DFT results

1. RuNd2C4 [Ibam, No. 72]: r²SCAN, from the optical spectrum plasma frequency of the conduction electrons 2.12 eV
2. Sr<sub>4</sub>SiP<sub>4</sub> [P-43n]: r²SCAN+rVV10 modulus of rigidity (G) 34 GPa, elastic modulus 85 GPa